Co2Al5 (P63/mmc) | r²SCAN | electrical resistivity of a square nanowire 8 nm wide at 300 K (r2SCAN, with any SOC correction): 58.1 micro-ohm cm | τ_Drude (300 K, r2SCAN, SOC-corrected where applicable): 47.8 fs | electrical resistivity due to phonon scattering at 77 K in the Ziman approximation, using r2SCAN with any correction for spin-orbit interaction: 1.81 micro-ohm cm | r²SCAN intraband plasma frequency with spin-orbit coupling correction, if any: 2.26 eV | d ln ρe-ph/dT at T = 300 K (r2SCAN, SOC-corrected where applicable): 0.403 % per K | r2SCAN electrical resistivity anisotropy ratio (max/min, including any SOC correction): 2.06
La3Pd4Zn7 (No. 71) | r²SCAN | hyperbolic bandwidth: 0.00 eV | C* value in CIELAB colour space: 5 | color coordinate L*: 80.7 | a* (+ red, − green): 3 | CIELAB b*: 4 | lowest principal plasma energy: 2.73 eV